DFT results

At the HSE06 level, orthorhombic CuIrMo4TaW (space group Pmm2, No. 25) ((010) plane strained biaxially by +2%) shows a strain energy per atom of 19.98 meV/atom and an average in-plane stress (σxx + σyy)/2 (tensile > 0) of 10.20 GPa.
At the PBEsol level, tetragonal GeHfO4 (space group I41/amd, No. 141) shows an elastic Debye temperature θD of 508.2 K.
According to PBEsol, tetragonal BiLaNdO2 (space group P4/mmm, No. 123) has a cell parameter a of 3.977 Å, a lattice constant c of 13.94 Å, a density of 7.896 g cm⁻³ and an average distance from each atom to its closest neighbor of 2.575 Å.
According to r²SCAN+D3(BJ), trigonal Pt3Se6Te2Ti (space group P3m1, No. 156) has a ΔEf of -0.6 eV per atom.
According to MACE-MPA-0 (machine-learned potential), orthorhombic Co3Fe2Ni2Pt (space group Pmm2, No. 25) has an average volume per atom of 12 A^3/atom.
At the r²SCAN level, tetragonal Cu4Ni3Rh (space group I4/mmm, No. 139) (remark: doubtful) shows a bulk modulus B of 193 GPa.
According to r²SCAN, MgPt4Ag (space group F-43m) has a calculated band gap of 0.0 eV.
At the r²SCAN level, cubic NbRu2Zn (space group Fm-3m, No. 225) (in the unit cell of WRu2Zn) shows an average distance from each atom to its closest neighbor of 2.632 Å and an avg. NN distance at the Nb site (8 neighbors) of 2.632 Å.
At the PBEsol+DMFT level, RuCoCuAl (space group P4mm) shows a maximum PM-phase persistent d-shell moment of 0.516 μB, a largest equal-time local magnetic moment of any d shell of 1.497 μB and a quasiparticle mass renormalization of 1.600.
According to PBEsol, rhombohedral P2ScZr (space group R-3m, No. 166) has an electronic DOS in a window of about ±0.2 eV centered on the Fermi energy of 0.382 states/eV per atom and a mean carrier speed at the Fermi energy of 6.208 10⁵ m/s.
At the PET-OMat-S+D3(BJ) (machine-learned potential) level, orthorhombic PbSe2Te2Zn3 (space group Pmm2, No. 25) (remark: without LO-TO splitting) shows a highest optical phonon frequency at Γ of 203 cm^-1.
At the r²SCAN level, rhombohedral Cd2ClSb (space group R3m, No. 160) shows a ΔEf of -0.4 eV per atom.
According to PBEsol, hexagonal Al3MnNi2Y3 (space group P-62m, No. 189) (up-up-down spin configuration) has an average distance from each atom to its closest neighbor of 2.692 Å.
According to HSE03, YTiVIr2 (space group I-4m2) has a lowest zone-center optical phonon frequency (negative if imaginary) of 116.4 cm^-1.
At the LDA level, tetragonal Cu3FeTa4 (space group P4/mmm, No. 123) (in the unit cell of Zr4FeCu3) shows an electronic DOS in a window of about ±0.2 eV centered on the Fermi energy of 0.815 states/eV per atom, a spin polarization ratio near the Fermi energy of 20.55 % and a largest local magnetic moment (spin contribution) of 1.383 μB.
At the PET-OMAD-S (machine-learned potential) level, HfTa (space group Pm-3m) (-0.75% biaxial strain in the (001) plane) shows a strain energy per atom of -0.206 meV/atom and an average in-plane stress (σxx + σyy)/2 (tensile > 0) of 0.209 GPa.